Within GGA-PBEsol, TaNbCN [R3m] (-1% isotropic strain within the (10-10) plane) is found to have an electronic density of states near the Fermi level (within about 0.2 eV) of 0.299 states/eV per atom, an average Fermi velocity of 7.849 10⁵ m/s, a strain energy of 4.475 meV atom⁻¹ and a mean biaxial stress (tension positive) of -6.489 GPa.